Relaxed structures from a DFT study of N on O's site near the interface of SiO2 on the polar faces of Al0.25Ga0.75N

They can include metastable forms and reference structures, such as a clean host or a free molecule. Learned potentials proposed many of the starting structures, and made any amorphous part.

A periodic cell (Al20Ga59H6N76O72Si33, charge -1), relaxed in r2SCAN:
266
Lattice="11.4786 0 0 -0.4415 11.4701 0 0.8757 -0.6175 24.9292" pbc="T T T"
N 2.348 8.848 0.446
N 8.524 7.183 0.497
N 4.666 11.081 0.619
N 9.444 4.168 0.7
N 0.198 6.462 0.728
N 5.448 7.937 0.72
N 1.938 0.434 0.85
N 6.27 4.898 0.756
N 3.325 5.723 0.751
N 10.417 1.138 0.94
N 7.268 1.916 0.88
N 1.074 3.407 0.866
N 10.805 9.582 0.852
N 7.831 10.338 0.867
N 4.173 2.699 0.952
Ga 4.128 9.314 1.246
Ga 8.063 5.414 1.269
Ga 1.96 7.055 1.292
Ga 10.332 7.73 1.254
Ga 7.255 8.525 1.33
Al 1.109 10.08 1.283
Ga 6.838 0.099 1.382
Ga 3.788 0.859 1.351
Ga 9.06 2.404 1.425
Ga 11.196 4.716 1.365
Al 5.054 6.178 1.406
Al 0.643 1.663 1.466
Ga 5.946 3.18 1.516
Ga 2.828 3.98 1.457
Al 9.534 10.864 1.465
N 10.327 7.745 3.234
N 4.156 9.251 3.247
N 1.157 10.008 3.208
N 6.825 0.109 3.327
N 3.773 0.875 3.314
N 0.682 1.662 3.332
N 11.223 4.715 3.308
N 8.082 5.47 3.26
N 5.052 6.239 3.304
N 2.023 7.042 3.278
N 7.207 8.504 3.279
N 9.501 10.813 3.335
N 9.028 2.427 3.366
N 5.955 3.225 3.427
N 2.857 4.02 3.387
Ga 1.997 0.344 3.917
Al 6.366 4.999 3.945
Al 3.307 5.777 3.945
Ga 0.221 6.508 3.911
Ga 8.568 7.245 3.92
Al 5.471 8.012 3.899
Al 2.433 8.789 3.917
Ga 10.845 9.524 3.899
Ga 7.715 10.294 3.945
Ga 10.381 1.146 3.955
Ga 7.262 1.897 3.991
Ga 4.168 2.675 3.983
Ga 1.079 3.454 3.978
Ga 9.446 4.235 3.951
Ga 4.623 11.041 3.956
N 6.377 5.007 5.836
N 3.282 5.8 5.846
N 5.468 8.06 5.81
N 2.466 8.777 5.839
N 10.851 9.54 5.847
N 1.992 0.358 5.86
N 10.382 1.143 5.884
N 7.25 1.87 5.921
N 4.163 2.679 5.917
N 1.047 3.473 5.907
N 9.508 4.249 5.896
N 0.259 6.487 5.883
N 8.589 7.276 5.871
N 7.683 10.339 5.897
N 4.654 11.036 5.917
Al 6.821 0.118 6.513
Ga 3.751 0.864 6.527
Ga 0.68 1.648 6.516
Ga 9.044 2.429 6.479
Ga 5.953 3.22 6.51
Ga 2.831 4.003 6.493
Al 11.25 4.74 6.499
Ga 8.136 5.492 6.54
Ga 5.063 6.283 6.548
Al 1.994 7.04 6.493
Ga 10.375 7.769 6.502
Ga 7.233 8.534 6.525
Al 4.193 9.284 6.512
Ga 1.133 10.05 6.54
Ga 9.499 10.809 6.474
N 6.822 0.146 8.402
N 9.046 2.423 8.393
N 2.862 3.979 8.42
N 11.262 4.732 8.383
N 2.012 7.056 8.398
N 10.362 7.793 8.442
N 4.246 9.268 8.423
N 9.514 10.802 8.401
N 3.726 0.915 8.473
N 0.719 1.608 8.454
N 5.922 3.265 8.453
N 8.093 5.47 8.484
N 5.115 6.289 8.535
N 7.204 8.511 8.482
N 1.158 10.112 8.509
Al 4.165 2.717 8.948
Ga 10.376 1.138 9.004
Ga 7.268 1.952 9.034
Ga 9.49 4.206 9.04
Ga 0.231 6.525 9.043
Ga 7.729 10.318 9.008
Al 2.017 0.396 9.14
Ga 1.092 3.428 9.079
Ga 3.316 5.752 9.104
Ga 8.594 7.265 9.113
Ga 2.495 8.823 9.15
Ga 10.849 9.565 9.122
Ga 4.623 11.072 9.094
Al 6.37 4.99 9.154
Al 5.492 8.052 9.212
N 4.122 2.775 10.764
N 10.352 1.159 10.904
N 9.51 4.142 10.944
N 7.759 10.326 10.917
N 7.309 1.979 10.981
N 1.043 3.349 11.018
N 0.292 6.566 10.974
N 8.628 7.244 11.038
N 2.031 0.425 11.083
N 6.36 4.965 11.109
N 3.26 5.785 11.072
N 2.559 8.807 11.144
N 10.862 9.599 11.082
N 4.621 11.08 11.055
N 5.466 8.109 11.187
Ga 6.873 0.171 11.505
Al 2.001 7.067 11.463
Ga 9.491 10.856 11.529
Ga 3.852 1.041 11.552
Al 0.594 1.578 11.631
Al 9.072 2.412 11.582
Ga 5.846 3.117 11.563
Ga 11.272 4.73 11.555
Ga 8.21 5.428 11.649
Ga 2.81 3.936 11.659
Ga 7.325 8.545 11.655
Ga 5.037 6.261 11.834
Ga 10.395 7.784 11.792
Ga 1.163 10.084 11.78
Al 4.248 9.45 12.01
O 4.982 1.942 12.961
O 11.673 0.996 13.235
H 2.851 3.8 13.172
O 6.997 -0.054 13.266
O 9.264 2.104 13.272
O 11.358 5.082 13.325
H 10.458 7.842 13.312
O 8.644 5.166 13.375
O 7.604 8.879 13.418
O 1.369 9.594 13.518
O 4.908 6.039 13.657
O 9.063 11.006 13.833
Si 10.242 1.052 13.998
Si 7.473 10.353 14.035
N 4.062 9.884 14.06
Si 10.023 5.174 14.204
O 2.863 7.503 14.301
Si 2.559 9.126 14.499
Si 5.037 2.172 14.579
O 6.201 3.329 14.704
Si 3.891 6.339 14.872
O 3.567 2.617 15.101
O 2.844 5.131 15.19
O 9.99 6.494 15.174
O 5.377 0.816 15.346
O 10.044 3.962 15.264
O 6.608 10.247 15.416
Si 5.002 10.651 15.359
O 10.506 1.407 15.551
O 1.004 3.166 15.74
Si 2.547 3.663 15.793
O 7.55 5.608 15.775
Si 6.911 4.097 15.953
O 2.008 9.274 16.024
Si 10.917 2.898 16.069
Si 8.782 6.623 16.217
O 4.719 6.654 16.294
O 8.521 8.226 16.43
O 10.902 9.483 16.529
O 7.927 3.055 16.647
O 4.439 10.33 16.896
O 5.684 4.326 16.99
Si 0.899 9.199 17.18
Si 9.429 9.334 17.202
O 2.856 3.714 17.354
O 8.607 10.728 17.381
O 10.384 2.992 17.616
Si 5.338 5.797 17.573
O 9.233 6.102 17.687
O 0.918 7.739 17.928
Si 8.794 2.924 18.013
O 1.252 10.364 18.276
O 6.69 6.273 18.406
Si 4.656 10.797 18.446
O 6.682 -0.442 18.631
Si 8.238 -0.09 18.653
O 8.469 1.504 18.695
Si 2.992 4.492 18.735
O 4.193 5.586 18.691
O 9.782 8.896 18.73
O 4.36 0.755 18.804
Si 8.185 5.733 18.864
O 8.298 4.111 19.025
O 1.653 5.354 19.052
Si 1.226 6.902 19.292
O 4.166 9.632 19.514
O 3.329 3.269 19.728
Si 1.083 10.96 19.78
Si 3.569 1.676 19.907
O 2.076 1.002 19.957
O 2.467 7.634 20.021
O 8.418 10.728 20.015
Si 9.75 9.825 20.065
O 8.699 6.44 20.226
O 11.001 10.848 20.189
O 11.389 6.819 20.252
Si 3.132 8.986 20.606
O 1.942 10.067 20.817
Si 9.982 7.093 20.983
O 9.779 8.692 21.209
O 4.456 1.712 21.261
O 5.82 -0.341 22.092
O 3.642 8.591 22.116
Si 5.298 1.117 22.487
O 9.99 6.452 22.5
O 6.493 1.928 23.242
O 6.127 8.643 23.213
O 5.349 4.158 23.272
O 11.474 4.345 23.291
O 1.578 7.34 23.262
O 10.266 1.932 23.392
O 8.795 4.086 23.404
O 2.767 4.702 23.378
O 7.389 6.252 23.428
O 1.582 0.87 23.495
Si 2.769 8.38 23.497
O 8.247 -0.553 23.585
O 4.687 6.603 23.56
O 8.732 8.337 23.607
O 2.145 9.888 23.64
O 10.377 10.34 23.612
Ga 6.058 10.386 23.569
O 4.156 0.745 23.658
Ga 7.033 3.686 23.719
Ga 1.218 5.601 23.703
Si 8.944 6.748 23.692
Si 10.24 3.477 23.812
Ga 11.322 0.586 23.888
Si 4.219 5.069 23.884
Si 6.152 7.238 23.879
Si 2.789 -0.025 24.014
Si 8.905 9.864 24.021
H 8.115 1.26 24.783
H 1.986 2.789 24.77
H 11.62 9.05 24.76
H 5.102 2.105 24.863

A periodic cell (Al20Ga59H6N76O72Si33, net moment 1 μB), relaxed in r2SCAN:
266
Lattice="11.4786 0 0 -0.4415 11.4701 0 0.8757 -0.6175 24.9292" pbc="T T T"
N 2.322 8.825 0.45
N 8.504 7.16 0.503
N 4.643 11.058 0.592
N 9.425 4.146 0.686
N 6.254 4.882 0.748
N 3.309 5.704 0.733
N 0.178 6.438 0.714
N 5.431 7.924 0.701
N 10.778 9.557 0.846
N 1.91 0.414 0.857
N 10.398 1.119 0.927
N 7.248 1.897 0.865
N 4.153 2.683 0.943
N 1.055 3.387 0.851
N 7.808 10.322 0.859
Ga 10.313 7.705 1.239
Ga 4.111 9.296 1.227
Ga 3.768 0.84 1.321
Ga 11.175 4.692 1.346
Ga 8.047 5.389 1.258
Ga 1.939 7.026 1.276
Ga 7.235 8.509 1.315
Al 1.079 10.061 1.274
Ga 6.812 0.08 1.356
Ga 9.04 2.382 1.406
Ga 2.808 3.961 1.434
Al 5.037 6.163 1.385
Al 9.512 10.847 1.446
Al 0.619 1.648 1.455
Ga 5.928 3.159 1.498
N 8.067 5.446 3.246
N 10.31 7.723 3.22
N 4.137 9.229 3.23
N 1.136 9.986 3.198
N 6.805 0.089 3.307
N 3.756 0.855 3.293
N 0.66 1.644 3.32
N 11.204 4.692 3.292
N 5.035 6.219 3.286
N 2.004 7.018 3.263
N 7.191 8.484 3.265
N 9.482 10.794 3.318
N 9.009 2.405 3.35
N 5.938 3.204 3.411
N 2.839 3.998 3.368
Ga 1.979 0.326 3.885
Ga 10.361 1.125 3.934
Ga 9.427 4.211 3.929
Al 6.352 4.976 3.919
Al 3.29 5.753 3.916
Ga 0.2 6.484 3.885
Ga 8.551 7.221 3.894
Al 5.455 7.991 3.872
Al 2.414 8.766 3.89
Ga 10.822 9.502 3.873
Ga 7.697 10.276 3.916
Ga 4.605 11.022 3.927
Ga 7.244 1.876 3.966
Ga 4.152 2.655 3.952
Ga 1.062 3.435 3.954
N 1.976 0.342 5.833
N 6.368 4.979 5.812
N 3.266 5.771 5.82
N 8.575 7.251 5.847
N 5.455 8.037 5.787
N 2.449 8.752 5.82
N 10.828 9.519 5.824
N 10.365 1.122 5.869
N 7.235 1.848 5.901
N 4.15 2.658 5.893
N 1.032 3.451 5.886
N 9.49 4.225 5.878
N 0.238 6.461 5.862
N 7.67 10.32 5.872
N 4.639 11.016 5.896
Al 1.974 7.008 6.448
Ga 9.481 10.788 6.449
Al 6.812 0.097 6.478
Ga 3.734 0.848 6.485
Ga 0.662 1.629 6.486
Ga 9.027 2.408 6.455
Ga 5.939 3.194 6.482
Ga 2.816 3.974 6.461
Al 11.23 4.712 6.468
Ga 8.123 5.47 6.514
Ga 5.05 6.25 6.495
Ga 10.356 7.749 6.469
Ga 7.228 8.514 6.482
Al 4.18 9.263 6.467
Ga 1.108 10.036 6.487
N 6.819 0.124 8.373
N 3.712 0.897 8.44
N 0.705 1.588 8.431
N 9.03 2.402 8.374
N 5.911 3.237 8.434
N 2.85 3.946 8.396
N 11.242 4.697 8.357
N 1.991 7.012 8.361
N 10.345 7.778 8.416
N 7.207 8.492 8.442
N 4.235 9.243 8.394
N 9.498 10.781 8.385
N 8.083 5.452 8.468
N 5.109 6.248 8.483
N 1.133 10.101 8.462
Al 4.156 2.694 8.925
Ga 10.362 1.119 8.974
Ga 7.259 1.929 9.012
Ga 9.473 4.182 9.02
Ga 3.316 5.713 9.046
Ga 0.194 6.489 8.987
Ga 2.447 8.794 9.021
Ga 7.716 10.296 8.987
Ga 4.618 11.074 9.011
Al 2.004 0.379 9.097
Ga 1.077 3.405 9.053
Al 6.364 4.959 9.122
Ga 8.583 7.246 9.091
Al 5.507 7.998 9.105
Ga 10.835 9.547 9.091
N 4.12 2.747 10.752
N 10.343 1.143 10.877
N 9.49 4.122 10.931
N 0.252 6.531 10.918
N 7.747 10.308 10.908
N 2.029 0.407 11.046
N 7.298 1.946 10.965
N 1.032 3.33 11.002
N 3.258 5.755 11.023
N 8.614 7.239 11.029
N 2.497 8.762 11.032
N 4.61 11.062 11.003
N 6.354 4.938 11.087
N 5.483 8.042 11.076
N 10.868 9.586 11.068
Al 1.967 7.011 11.308
Ga 6.868 0.147 11.511
Ga 3.838 1.026 11.527
Ga 5.846 3.091 11.547
Ga 11.25 4.703 11.54
Al 4.213 9.327 11.527
Ga 9.49 10.846 11.5
Al 0.584 1.558 11.599
Al 9.062 2.39 11.562
Ga 2.798 3.913 11.638
Ga 8.201 5.414 11.637
Ga 7.322 8.539 11.652
Ga 1.162 10.087 11.749
Ga 5.026 6.213 11.796
Ga 10.39 7.763 11.761
O 4.989 1.937 12.983
O 11.677 0.95 13.197
H 2.86 3.827 13.155
O 6.987 -0.006 13.282
O 9.285 2.103 13.252
O 11.347 5.124 13.296
H 10.5 7.86 13.281
O 8.639 5.218 13.368
O 7.501 8.911 13.427
O 1.596 9.755 13.498
O 4.93 6.087 13.627
O 9.059 11.007 13.834
Si 10.259 1.051 13.983
Si 7.464 10.396 14.039
Si 10.021 5.214 14.193
O 3.061 7.671 14.438
N 4.129 10.013 14.408
Si 5.067 2.242 14.593
Si 2.584 9.22 14.637
O 6.254 3.369 14.717
Si 3.992 6.39 14.905
O 3.605 2.71 15.1
O 10.05 3.985 15.234
O 2.884 5.227 15.185
O 10.006 6.53 15.173
O 5.404 0.922 15.45
O 10.561 1.44 15.521
O 6.699 10.348 15.492
Si 5.135 10.799 15.642
O 1.037 3.247 15.695
Si 2.575 3.754 15.79
O 7.614 5.603 15.823
Si 10.956 2.942 16.034
Si 6.974 4.093 15.995
O 1.938 9.368 16.1
Si 8.828 6.648 16.255
O 4.845 6.657 16.306
O 8.534 8.246 16.489
O 10.868 9.559 16.619
O 7.976 3.032 16.684
O 5.747 4.319 17.035
O 4.578 10.429 17.123
Si 0.856 9.279 17.284
Si 9.402 9.364 17.297
O 2.871 3.797 17.353
O 8.563 10.741 17.502
O 10.456 3.037 17.588
Si 5.419 5.799 17.608
O 9.311 6.139 17.718
Si 8.882 2.95 18.036
O 0.907 7.811 17.998
O 6.763 6.284 18.435
O 1.246 10.438 18.362
Si 3.024 4.557 18.746
O 4.247 5.627 18.701
Si 4.728 10.892 18.683
Si 8.303 -0.022 18.806
O 8.621 1.553 18.783
O 9.787 8.926 18.817
O 6.729 -0.264 18.869
Si 8.26 5.757 18.893
O 4.351 0.807 18.957
O 8.382 4.14 19.037
O 1.7 5.432 19.065
Si 1.253 6.963 19.347
O 3.331 3.339 19.748
O 4.253 9.671 19.663
Si 1.542 -0.44 19.872
O 2.041 1.091 20.038
Si 3.536 1.759 20.012
O 2.486 7.717 20.066
O 8.474 10.767 20.149
Si 9.788 9.84 20.169
O 8.748 6.46 20.261
O 11.433 6.834 20.316
O 11.035 10.861 20.304
Si 3.162 9.041 20.699
O 2.012 10.166 20.887
Si 10.023 7.097 21.041
O 9.825 8.69 21.288
O 4.398 1.806 21.377
O 5.81 -0.31 22.065
O 3.641 8.621 22.203
Si 5.274 1.123 22.531
O 10.014 6.432 22.543
O 5.345 4.152 23.248
O 6.135 8.622 23.174
O 6.467 1.913 23.305
O 11.473 4.296 23.277
O 1.562 7.308 23.256
O 10.233 1.904 23.381
O 8.784 4.074 23.391
O 2.757 4.681 23.358
O 7.38 6.228 23.42
O 1.566 0.855 23.487
O 4.676 6.589 23.549
Si 2.728 8.36 23.542
Ga 6.036 10.364 23.529
O 8.225 -0.577 23.571
O 8.713 8.31 23.617
O 10.355 10.321 23.612
O 4.146 0.668 23.685
Ga 7.023 3.686 23.719
Ga 1.202 5.567 23.687
Si 8.932 6.722 23.704
O 2.056 9.851 23.683
Si 10.224 3.45 23.797
Ga 11.303 0.567 23.873
Si 4.208 5.054 23.863
Si 6.142 7.223 23.856
Si 2.751 -0.06 24.022
Si 8.883 9.842 24.014
H 8.091 1.247 24.769
H 1.963 2.765 24.754
H 11.596 9.029 24.754
H 5.104 2.099 24.856

A periodic cell (Al20Ga59H6N76O72Si33, charge +1), relaxed in r2SCAN:
266
Lattice="11.4786 0 0 -0.4415 11.4701 0 0.8757 -0.6175 24.9292" pbc="T T T"
N 8.508 7.162 0.505
N 2.327 8.825 0.451
N 4.648 11.059 0.599
N 9.43 4.147 0.692
N 3.315 5.704 0.737
N 0.183 6.438 0.718
N 5.434 7.925 0.704
N 6.259 4.884 0.751
N 1.917 0.414 0.86
N 10.403 1.119 0.932
N 7.253 1.898 0.87
N 4.157 2.682 0.943
N 1.059 3.387 0.857
N 10.782 9.556 0.852
N 7.812 10.323 0.864
Ga 10.317 7.705 1.24
Ga 4.115 9.295 1.229
Ga 3.772 0.839 1.325
Ga 11.181 4.692 1.349
Ga 8.054 5.391 1.261
Ga 1.944 7.027 1.277
Ga 7.24 8.51 1.316
Al 1.084 10.06 1.275
Ga 6.819 0.081 1.361
Ga 9.046 2.382 1.408
Ga 2.813 3.961 1.437
Al 5.041 6.165 1.389
Al 9.517 10.846 1.449
Al 0.624 1.647 1.457
Ga 5.932 3.16 1.499
N 10.315 7.723 3.225
N 4.142 9.23 3.235
N 1.14 9.986 3.202
N 6.81 0.09 3.313
N 3.761 0.855 3.299
N 0.665 1.644 3.326
N 11.209 4.693 3.298
N 8.072 5.447 3.251
N 5.04 6.22 3.291
N 2.009 7.018 3.268
N 7.196 8.484 3.269
N 9.487 10.794 3.324
N 9.015 2.406 3.357
N 5.942 3.204 3.414
N 2.844 3.998 3.373
Ga 1.984 0.325 3.887
Ga 10.366 1.125 3.936
Ga 9.433 4.212 3.93
Al 6.356 4.976 3.92
Al 3.295 5.753 3.917
Ga 0.206 6.485 3.886
Ga 8.556 7.222 3.894
Al 5.46 7.992 3.874
Al 2.42 8.766 3.892
Ga 10.828 9.502 3.873
Ga 7.702 10.275 3.917
Ga 4.61 11.022 3.929
Ga 7.249 1.877 3.967
Ga 4.157 2.655 3.954
Ga 1.067 3.435 3.955
N 1.98 0.343 5.839
N 6.372 4.98 5.818
N 3.271 5.772 5.826
N 5.46 8.038 5.792
N 2.453 8.753 5.826
N 10.832 9.52 5.83
N 10.369 1.122 5.875
N 7.24 1.849 5.905
N 4.155 2.659 5.898
N 1.038 3.451 5.892
N 9.495 4.225 5.884
N 0.244 6.463 5.87
N 8.579 7.251 5.853
N 7.674 10.319 5.878
N 4.643 11.016 5.901
Al 1.98 7.01 6.45
Ga 9.485 10.788 6.448
Al 6.815 0.097 6.478
Ga 3.739 0.847 6.486
Ga 0.667 1.629 6.485
Ga 9.03 2.408 6.454
Ga 5.944 3.194 6.481
Ga 2.822 3.974 6.46
Al 11.236 4.713 6.467
Ga 8.127 5.47 6.513
Ga 5.056 6.252 6.495
Ga 10.36 7.748 6.467
Ga 7.232 8.514 6.483
Al 4.185 9.264 6.469
Ga 1.113 10.036 6.489
N 6.822 0.124 8.378
N 3.716 0.898 8.446
N 0.709 1.59 8.437
N 9.033 2.403 8.377
N 5.915 3.237 8.437
N 2.853 3.948 8.4
N 11.247 4.699 8.363
N 1.997 7.016 8.37
N 10.349 7.779 8.422
N 4.239 9.244 8.399
N 9.502 10.783 8.391
N 8.088 5.454 8.473
N 5.113 6.251 8.488
N 7.212 8.492 8.452
N 1.137 10.101 8.471
Al 4.161 2.693 8.921
Ga 10.366 1.122 8.972
Ga 7.262 1.928 9.011
Ga 1.083 3.404 9.05
Ga 9.476 4.181 9.017
Ga 3.323 5.715 9.043
Ga 0.202 6.491 8.98
Ga 2.457 8.799 9.029
Ga 7.719 10.298 8.988
Ga 4.621 11.072 9.014
Al 2.009 0.38 9.099
Al 6.366 4.959 9.119
Ga 8.588 7.246 9.087
Al 5.508 8.002 9.112
Ga 10.839 9.549 9.086
N 4.118 2.752 10.753
N 10.344 1.146 10.877
N 9.496 4.121 10.93
N 0.257 6.536 10.918
N 7.75 10.309 10.913
N 7.3 1.948 10.967
N 1.031 3.33 11.009
N 3.263 5.756 11.027
N 8.623 7.239 11.039
N 2.505 8.769 11.047
N 4.613 11.063 11.008
N 2.031 0.409 11.055
N 6.356 4.94 11.085
N 5.486 8.047 11.088
N 10.869 9.59 11.075
Al 1.976 7.017 11.308
Ga 6.868 0.15 11.512
Ga 3.843 1.026 11.531
Ga 5.85 3.093 11.545
Ga 11.251 4.707 11.537
Ga 9.489 10.852 11.5
Al 0.582 1.554 11.608
Al 9.062 2.389 11.566
Ga 2.803 3.919 11.623
Ga 8.196 5.41 11.632
Al 4.22 9.335 11.563
Ga 10.398 7.76 11.734
Ga 7.323 8.542 11.658
Ga 5.033 6.218 11.798
Ga 1.166 10.089 11.751
O 4.99 1.941 12.973
H 2.837 3.831 13.15
O 11.665 0.927 13.197
O 6.979 -0.019 13.283
O 9.287 2.101 13.255
O 11.332 5.154 13.288
H 10.531 7.883 13.276
O 8.628 5.192 13.363
O 7.517 8.905 13.431
O 1.551 9.721 13.511
O 4.937 6.084 13.63
O 9.044 11.009 13.862
Si 10.252 1.046 13.995
Si 7.458 10.388 14.048
Si 10.008 5.215 14.193
O 3.071 7.67 14.425
N 4.099 10 14.375
Si 5.057 2.243 14.584
Si 2.576 9.219 14.643
O 6.25 3.359 14.719
Si 4.002 6.384 14.91
O 3.594 2.723 15.078
O 9.98 6.55 15.145
O 10.056 3.997 15.24
O 2.878 5.234 15.172
O 5.371 0.906 15.424
O 10.564 1.449 15.524
O 6.656 10.324 15.484
Si 5.088 10.777 15.616
O 1.034 3.257 15.697
Si 2.57 3.761 15.79
O 7.604 5.603 15.805
Si 10.956 2.947 16.043
Si 6.969 4.092 15.995
O 1.933 9.347 16.102
Si 8.808 6.655 16.246
O 4.84 6.652 16.311
O 8.518 8.252 16.476
O 10.861 9.547 16.607
O 7.98 3.036 16.675
O 5.745 4.318 17.034
O 4.53 10.425 17.101
O 2.884 3.809 17.345
Si 0.843 9.269 17.286
Si 9.393 9.365 17.286
O 8.554 10.743 17.477
O 10.453 3.04 17.593
Si 5.417 5.796 17.616
O 9.305 6.139 17.7
Si 8.876 2.949 18.035
O 0.897 7.802 17.997
O 6.765 6.287 18.428
O 1.231 10.433 18.357
Si 3.022 4.558 18.75
O 4.248 5.625 18.71
Si 4.706 10.891 18.662
O 6.711 -0.272 18.823
Si 8.285 -0.026 18.784
O 8.605 1.549 18.77
O 9.774 8.927 18.805
O 4.338 0.81 18.938
Si 8.262 5.758 18.886
O 8.377 4.141 19.03
O 1.695 5.429 19.061
Si 1.25 6.959 19.349
O 3.32 3.332 19.743
O 4.239 9.68 19.657
Si 1.523 -0.445 19.868
O 2.028 1.084 20.029
Si 3.52 1.752 20
O 2.487 7.712 20.061
O 8.449 10.76 20.128
Si 9.768 9.84 20.159
O 8.752 6.458 20.253
O 11.433 6.839 20.32
O 11.014 10.862 20.294
Si 3.151 9.041 20.694
O 1.991 10.157 20.882
Si 10.02 7.1 21.04
O 9.809 8.693 21.281
O 4.384 1.788 21.366
O 5.845 -0.297 22.064
O 3.639 8.632 22.2
Si 5.266 1.126 22.522
O 10.013 6.436 22.542
O 5.35 4.151 23.248
O 6.127 8.624 23.177
O 6.454 1.93 23.294
O 11.479 4.294 23.28
O 1.57 7.302 23.254
O 10.232 1.902 23.392
O 8.793 4.078 23.393
O 2.761 4.671 23.365
O 7.381 6.226 23.423
O 1.572 0.858 23.494
O 4.68 6.584 23.547
Si 2.73 8.361 23.541
Ga 6.041 10.364 23.542
O 8.227 -0.574 23.577
O 8.706 8.312 23.621
O 10.359 10.319 23.617
O 4.154 0.646 23.677
Ga 7.034 3.709 23.721
Ga 1.207 5.564 23.688
Si 8.934 6.724 23.705
O 2.05 9.847 23.689
Si 10.23 3.449 23.801
Ga 11.307 0.566 23.875
Si 4.21 5.052 23.868
Si 6.144 7.224 23.858
Si 2.752 -0.064 24.025
Si 8.886 9.843 24.018
H 8.104 1.246 24.774
H 1.967 2.766 24.76
H 11.599 9.029 24.759
H 5.106 2.098 24.856
